DFT results

crystal  symmetry  case  method  remark  result  lab value
SbN  Fm-3m  NM calculation  r²SCAN  -  ΔE$_f$ 0.95 eV atom⁻¹  -
Sr$_4$Zr$_3$TiO$_{12}$  P-1  -  HSE06  -  density ρ 5.39 g cm⁻³; energy relative to the most stable decomposition products 14 meV/atom  -
NbIrTe$_4$  P2/m  (201) slab  r2SCAN+rVV10  perhaps lowered by a distortion  surface energy γ 0.15 J/m²  -
6H-BaTiO$_3$  -  -  r²SCAN  -  ΔE$_f$ -3.40 eV atom⁻¹  BaTiO3 (P4mm): formation enthalpy -1653 kJ/mol (298 K)
SrMg$_{24}$Zn$_4$Ni$_3$O$_{32}$  I4/mmm  -  r2SCAN+U  -  ΔE$_f$ -2.66 eV atom⁻¹  -
SrAuGa  Pnma  -  r2SCAN+rVV10  -  average volume per atom 23.1 Å³/atom  -
PbCd3Zn8Te12  P1  -  a fit to the RPA's screening (on r2SCAN's bands)  -  range-separation parameter μ 1.15 Å⁻¹  -
CsNaTiO$_3$  Cmcm  -  HSE06  -  ΔE$_f$ -2.49 eV atom⁻¹  -
FeGa$_4$  Im-3m  (110) slab  r²SCAN  -  surface energy γ 1.13 J/m²  -
Ba$_2$GeP$_2$  P2$_1$/c  -  r²SCAN  -  density ρ 4.53 g cm⁻³; energy relative to the most stable decomposition products -26 meV/atom; cohesive energy per atom 4.00 eV atom⁻¹  -
TaNb$_5$C$_4$  C2/m  neutral C monovacancy  r²SCAN  -  E$_{vac}$ (most electronegative element) 1.58 eV; change in net spin moment caused by a single vacancy 0.00 μB  -
Mg$_2$Ag$_6$In  I4/mmm  -  r²SCAN  -  magnetic moment 0.00 μB per atom  -
struvite-type TlMgAsO$_4$·6H$_2$O  -  -  r2SCAN+rVV10  -  ΔE$_f$ -1.30 eV atom⁻¹  -
NpAl$_3$  Pm-3m  -  r²SCAN  -  theoretical energy band gap 0.00 eV  -
Bi2Ge2S5  P-3m1  -  vdW-DF-cx  -  ΔE$_f$ -0.34 eV atom⁻¹  -
Mn$_2$Ga$_2$S$_5$  P-3m1  -  r2SCAN+rVV10  -  elongation of the Wulff shape 1; equilibrium morphology flatness 4.17; proportion of the equilibrium particle surface occupied by the dominant facet type 70 %; weighted surface energy γ̄ (Wulff shape) 0.28 J/m²; formation energy E$_f$ of 5 nm NPs -0.879 eV atom⁻¹; sphericity of the equilibrium crystal shape 0.64  -